Relaxed structures from a DFT study of Ni on Au's site at the 1/2⟨110⟩ edge dislocation in Au (Fm-3m)

They can include metastable forms and reference structures, such as a clean host or a free molecule. Learned potentials proposed many of the starting structures, and made any amorphous part.

The defect in the perfect supercell (Au287Ni), relaxed in PBEsol with the first 48 atoms held:
288
Lattice="23.0967 0 0 11.5484 21.2157 0 0 0 10.0012" pbc="T T T"
Au 5.774 7.072 0
Au 8.661 7.072 0
Au 11.548 7.072 0
Au 14.436 7.072 0
Au 10.105 2.357 0.833
Au 18.766 9.429 0.833
Au 21.653 9.429 0.833
Au 24.54 9.429 0.833
Au 21.653 16.501 0.833
Au 8.661 4.715 1.667
Au 11.548 4.715 1.667
Au 20.21 11.787 1.667
Au 23.097 11.787 1.667
Au 10.105 0 2.5
Au 7.218 7.072 2.5
Au 10.105 7.072 2.5
Au 12.992 7.072 2.5
Au 21.653 14.144 2.5
Au 17.323 9.429 3.334
Au 20.21 9.429 3.334
Au 23.097 9.429 3.334
Au 25.984 9.429 3.334
Au 10.105 4.715 4.167
Au 21.653 11.787 4.167
Au 5.774 7.072 5.001
Au 8.661 7.072 5.001
Au 11.548 7.072 5.001
Au 14.436 7.072 5.001
Au 10.105 2.357 5.834
Au 18.766 9.429 5.834
Au 21.653 9.429 5.834
Au 24.54 9.429 5.834
Au 21.653 16.501 5.834
Au 8.661 4.715 6.668
Au 11.548 4.715 6.668
Au 20.21 11.787 6.668
Au 23.097 11.787 6.668
Au 10.105 0 7.501
Au 7.218 7.072 7.501
Au 10.105 7.072 7.501
Au 12.992 7.072 7.501
Au 21.653 14.144 7.501
Au 17.323 9.429 8.334
Au 20.21 9.429 8.334
Au 23.097 9.429 8.334
Au 25.984 9.429 8.334
Au 10.105 4.715 9.168
Au 21.653 11.787 9.168
Au 8.66 -0.001 -0.001
Au 11.55 -0.001 0
Au 17.324 7.069 0
Au 20.211 7.068 0.001
Au 23.096 7.068 0.001
Au 25.983 7.07 0.001
Au 17.321 14.145 0
Au 20.209 14.145 0
Au 23.098 14.145 0
Au 25.985 14.145 0
Au 25.992 21.213 0
Au 28.889 21.207 0
Au 1.434 2.34 0.833
Au 18.777 2.339 0.833
Au 21.654 2.338 0.836
Au 4.326 2.353 0.833
Au 7.216 2.356 0.833
Au 12.994 2.356 0.833
Au 15.885 2.352 0.833
Au 7.218 9.431 0.832
Au 10.105 9.433 0.831
Au 12.991 9.431 0.832
Au 15.879 9.428 0.833
Au 27.427 9.428 0.833
Au 12.995 16.5 0.834
Au 15.876 16.503 0.833
Au 18.764 16.502 0.833
Au 24.542 16.503 0.834
Au 27.43 16.503 0.834
Au 30.31 16.5 0.834
Au 10.101 16.553 0.795
Au 11.514 18.859 1.621
Au 31.788 18.856 1.619
Au 2.884 4.709 1.666
Au 5.772 4.713 1.667
Au 14.437 4.713 1.667
Au 17.326 4.709 1.667
Au 20.212 4.706 1.668
Au 23.095 4.706 1.668
Au 8.663 11.793 1.662
Au 11.547 11.794 1.662
Au 14.435 11.787 1.665
Au 17.322 11.787 1.667
Au 25.984 11.787 1.667
Au 28.872 11.787 1.665
Au 14.417 18.857 1.662
Au 17.314 18.858 1.665
Au 20.208 18.858 1.666
Au 23.099 18.858 1.667
Au 25.992 18.858 1.666
Au 28.889 18.857 1.665
Au 7.214 -0.002 2.499
Au 12.996 -0.002 2.499
Au 21.654 0 2.518
Au 4.33 7.071 2.501
Au 15.88 7.071 2.5
Au 18.767 7.069 2.501
Au 21.653 7.069 2.501
Au 24.539 7.07 2.501
Au 12.99 14.146 2.497
Au 15.876 14.145 2.501
Au 18.765 14.145 2.501
Au 24.541 14.145 2.501
Au 27.429 14.146 2.501
Au 30.315 14.145 2.498
Au 10.104 14.16 2.485
Au 12.979 21.205 2.498
Au 15.871 21.212 2.497
Au 27.436 21.212 2.498
Au 30.329 21.205 2.5
Au 2.883 2.353 3.331
Au 5.771 2.355 3.333
Au 8.661 2.356 3.333
Au 11.55 2.357 3.333
Au 14.439 2.355 3.332
Au 17.328 2.353 3.332
Au 20.211 2.352 3.342
Au 23.096 2.352 3.341
Au 5.774 9.43 3.333
Au 8.662 9.431 3.332
Au 11.548 9.431 3.332
Au 14.435 9.43 3.333
Au 11.544 16.51 3.316
Au 14.43 16.505 3.337
Au 17.318 16.502 3.335
Au 20.208 16.502 3.334
Au 23.098 16.502 3.334
Au 25.987 16.503 3.336
Au 28.876 16.504 3.338
Au 31.761 16.51 3.317
Au 4.329 4.713 4.167
Au 7.217 4.714 4.167
Au 12.993 4.714 4.167
Au 15.881 4.713 4.167
Au 18.767 4.712 4.169
Au 21.653 4.709 4.172
Au 24.539 4.713 4.169
Au 7.219 11.788 4.166
Au 10.105 11.792 4.162
Au 12.991 11.789 4.165
Au 15.877 11.788 4.167
Au 18.765 11.788 4.168
Au 24.541 11.788 4.168
Au 27.429 11.788 4.167
Au 12.973 18.858 4.167
Au 15.869 18.858 4.166
Au 18.762 18.858 4.167
Au 21.653 18.858 4.167
Au 24.544 18.858 4.167
Au 27.438 18.859 4.169
Au 30.333 18.858 4.17
Au 33.201 18.858 4.169
Au 5.771 -0.002 4.999
Au 8.66 -0.001 5
Au 11.55 -0.001 5
Au 14.439 -0.001 4.999
Au 17.323 7.071 5.001
Au 20.21 7.07 5.002
Au 23.096 7.07 5.002
Au 25.983 7.071 5.001
Au 8.662 14.149 4.994
Au 11.546 14.149 4.993
Au 14.43 14.149 5.002
Au 17.319 14.146 5.002
Au 20.208 14.145 5.001
Au 23.098 14.145 5.001
Au 25.987 14.146 5.002
Au 28.875 14.148 5.003
Au 11.545 21.207 5.019
Au 14.431 21.212 4.997
Au 28.877 21.213 4.999
Au 31.762 21.206 5.02
Au 21.654 2.341 5.849
Au 1.443 2.356 5.836
Au 4.329 2.356 5.833
Au 7.217 2.356 5.833
Au 12.993 2.357 5.833
Au 15.881 2.356 5.833
Au 18.768 2.356 5.837
Au 7.219 9.431 5.834
Au 10.105 9.432 5.833
Au 12.991 9.432 5.833
Au 15.878 9.431 5.834
Au 27.428 9.43 5.834
Au 10.104 16.502 5.819
Au 12.976 16.512 5.837
Au 15.869 16.505 5.837
Au 18.762 16.503 5.835
Au 24.544 16.503 5.836
Au 27.436 16.505 5.838
Au 30.328 16.512 5.838
Au 2.887 4.714 6.669
Au 5.774 4.714 6.668
Au 14.436 4.714 6.668
Au 17.323 4.714 6.669
Au 20.211 4.708 6.671
Au 23.096 4.708 6.672
Au 8.662 11.795 6.666
Au 11.546 11.796 6.666
Au 14.432 11.792 6.668
Au 17.321 11.788 6.668
Au 25.985 11.788 6.668
Au 28.874 11.791 6.668
Au 11.518 18.861 6.717
Au 14.416 18.86 6.671
Au 17.314 18.858 6.668
Au 20.208 18.858 6.668
Au 23.098 18.858 6.668
Au 25.992 18.859 6.669
Au 28.89 18.861 6.674
Au 31.792 18.862 6.717
Au 1.447 0.002 7.501
Au 7.216 -0.002 7.5
Au 12.994 -0.001 7.501
Au 15.882 -0.002 7.502
Au 18.764 0.003 7.503
Au 4.331 7.072 7.502
Au 15.879 7.073 7.502
Au 18.767 7.069 7.502
Au 21.653 7.068 7.503
Au 24.54 7.07 7.503
Au 15.873 14.149 7.502
Au 18.764 14.146 7.501
Au 24.542 14.146 7.501
Au 27.433 14.149 7.501
Au 10.104 14.165 7.499
Au 12.98 14.162 7.502
Au 30.324 14.162 7.502
Au 15.877 21.213 7.501
Au 33.201 21.167 7.544
Au 20.214 2.339 8.341
Au 23.093 2.339 8.341
Au 2.886 2.356 8.337
Au 5.773 2.356 8.335
Au 8.661 2.357 8.334
Au 11.549 2.357 8.334
Au 14.437 2.356 8.335
Au 17.324 2.356 8.337
Au 5.776 9.431 8.334
Au 8.662 9.433 8.333
Au 11.547 9.433 8.333
Au 14.434 9.431 8.334
Au 14.417 16.511 8.335
Au 17.314 16.504 8.335
Au 20.207 16.502 8.334
Au 23.098 16.502 8.335
Au 25.991 16.505 8.336
Au 28.888 16.511 8.337
Au 11.515 16.555 8.348
Au 31.789 16.556 8.346
Au 4.33 4.714 9.169
Au 7.217 4.714 9.168
Au 12.993 4.714 9.168
Au 15.88 4.713 9.169
Au 18.769 4.707 9.17
Au 21.654 4.704 9.171
Au 24.538 4.707 9.17
Au 7.221 11.794 9.165
Au 10.104 11.798 9.164
Au 12.989 11.794 9.165
Au 15.878 11.788 9.167
Au 18.765 11.787 9.168
Au 24.541 11.787 9.168
Au 27.429 11.787 9.167
Au 12.925 18.858 9.171
Au 15.857 18.858 9.167
Au 18.759 18.858 9.167
Au 21.653 18.858 9.168
Au 24.547 18.859 9.168
Au 27.449 18.859 9.169
Au 30.377 18.86 9.167
Ni 33.202 18.857 9.172
Au 14.434 14.146 9.998
Au 28.872 14.146 9.998
Au 8.665 14.164 9.995
Au 11.544 14.164 9.995
Au 14.42 21.206 9.999
Au 17.316 21.212 10
Au 31.791 21.163 9.994
Au 34.615 21.167 9.992
